## BiRbS2 (R3m)
HLE16 results
computed E_g (direct): 2.428 eV

## CdLi2Se4Sn (I-42m)
MACE-MPA-0 (machine-learned potential) results
formation energy from the elements: -0.81 eV per atom

## KRbMg2Bi2 (P4mm)
GW (G₀W₀@r2SCAN) results
computed energy gap: 1.22 eV

## Ba3CdSn2O8 (Pm)
PBEsol results
formation energy from the elements: -2.08 eV per atom

## Cd3HgMg2Se6 (P3m1)
PET-OMat-S (machine-learned potential) results
frequency of the lowest Γ-point optical mode (negative values denote imaginary frequencies): 19.27 cm-1
isotropic average of the lattice thermal conductivity tensor at 300 K: 2.583 W/mK
in-plane (⊥ c) lattice thermal conductivity at 300 K: 3.015 W/mK
c-axis lattice thermal conductivity at 300 K: 1.720 W/mK
average lattice thermal conductivity of the isotopically pure crystal at 300 K: 2.640 W/mK

## TaIr2In (I4/mmm)
PBEsol results
incompressibility: 259 GPa

## PtIr (Pmmn)
r²SCAN results
remark: without LO-TO splitting
ω_max(Γ): 195 cm-1

## Ni3Au3Ag2 (Fmm2)
PBEsol results
Debye temperature derived from elastic moduli: 233.2 K

## GaMnSn (I4mm), +0.5% biaxial strain in the (001) plane
LDA (VWN) results
net spin moment: 0.00 μB per atom

## FeNi2Te4 (C2/m), at 10 GPa
PBEsol results
frequency of the lowest Γ-point optical mode (negative values denote imaginary frequencies): 57.60 cm-1

## Ta2V3Mo (R-3m)
HSE12s results
computed energy gap: 0.00 eV

## pyrochlore Lu2O7Sn2
HSE06 results
computed E_g (direct): 4.420 eV

## AlMg3Ti4 (P4/mmm)
PBEsol results
D(E) averaged from about 0.2 eV below to about 0.2 eV above E_F: 0.896 states/eV per atom
isotropic shear modulus μ (Hill approximation): 32.48 GPa
modulus of elasticity (Hill average): 86.17 GPa
elastic stiffness c11: 91.13 GPa
elastic stiffness c12: 79.77 GPa
elastic stiffness c13: 78.40 GPa

## RuAgCu2 (Pmm2)
HSE06 results
frequency of the lowest Γ-point optical mode (negative values denote imaginary frequencies): 57.73 cm-1

## AlCl2GaO2 (Pmm2), on the lattice of AlInO2Cl2
r2SCAN+D3(BJ) results
remark: without LO-TO splitting
ω_max(Γ): 662 cm-1

## Ge2Ir (Fm-3m)
LDA results
formation energy from the elements: -0.18 eV per atom